First-principles data

Crystal, Theory, Remark, Activation energy (E_a) relative to the adsorbed reactant state [eV]
COOH(a) → CO(a) + OH(a) on the molybdenum (321) surface, rev-vdW-DF2, this method missed its lab check, 0.47
the reaction C2H5* → C2H4* + H* on Ru(10-11), rev-vdW-DF2, this method missed its lab check, 0.23